[HSE06] K5H3F2 (C2/m), (100)-oriented surface, film thickness 11.1 Å: calculated direct band gap = 2.875 eV
[HSE06] AgCdInSe3 (Cm), (010)-oriented surface, film thickness 4.3 Å: calculated direct band gap = 2.358 eV
[HSE06] CsRbZn2P2 (P-3m1), (11-20)-oriented surface, film thickness 4.1 Å: calculated direct band gap = 1.794 eV
[HSE06] ordered Li3As0.5Sb0.5 (P-6m2): calculated direct band gap = 2.248 eV
[HSEsol] SrSbO2Cl (P2_1/m), (010)-oriented surface, film thickness 8.3 Å: calculated direct band gap = 4.213 eV
[HSE06] BaBF5 (Pmn2_1), (100)-oriented surface, film thickness 9.9 Å: calculated direct band gap = 8.606 eV
[HISS] KHSeO3 (P-1): calculated direct band gap = 6.718 eV
[HSE06] MgSnO3 (R3c), (11-20)-oriented surface, film thickness 7.9 Å: calculated direct band gap = 2.782 eV
[LDA] In2Al2PSb3 (Cm), (010)-oriented surface, film thickness 4.4 Å: calculated direct band gap = 1.616 eV
[r2SCAN+D3(BJ)] Sn2Ge2S3Se5 (Pm), sheet, 3 layers: calculated direct band gap = 0.580 eV
[HSE12s] TlNO2 (P3_121), (10-10)-oriented surface, film thickness 15.9 Å (remark: doubtful: the cells may differ in a second way, such as a distortion that only some of them made, so their differences needn't come from the stated change): calculated direct band gap = 3.516 eV
[HSE06+D3] LuInI6 (C2), isolated sheet, 2-layer stack: calculated direct band gap = 2.727 eV
[TASK] CsClF2 (C2/m), (100)-oriented surface, film thickness 12.5 Å: calculated direct band gap = 4.739 eV
[MGGAC] CsO4Br (I4_1/amd): calculated direct band gap = 5.049 eV
[r2SCAN+SOC] Au5BiS4 (P-1), (100)-oriented surface, film thickness 12.1 Å: calculated direct band gap = 0.418 eV
[HISS+SOC] KBrF6 (R-3m), (11-20)-oriented surface, film thickness 11.5 Å: calculated direct band gap = 5.439 eV
[HSEsol] Sr2CuO2Br (R-3m), (11-20) surface, 4.0 Å film: calculated direct band gap = 2.967 eV
[HSEsol+SOC] Sc2PBi (P6_3/mmc), (11-20)-oriented surface, film thickness 5.7 Å: calculated direct band gap = 0.174 eV
[r2SCAN] In4S3Se3 (C2), (100) surface, 14.7 Å film: calculated direct band gap = 0.847 eV
[HISS] NaAuO2 (Cmcm): calculated direct band gap = 4.476 eV
[r2SCAN] Y2Sc3GaN6 (C2/m), (100)-oriented surface, film thickness 6.9 Å: calculated direct band gap = 1.121 eV
[PBEsol] Rb2HOCl (P2_1/m), (010)-oriented surface, film thickness 8.8 Å: calculated direct band gap = 3.343 eV
[PBEsol] CsCaSbCl6 (P312): calculated direct band gap = 3.537 eV
[HSE06+D3] In8TeS2Se5 (Pm), sheet, 2 layers: calculated direct band gap = 1.882 eV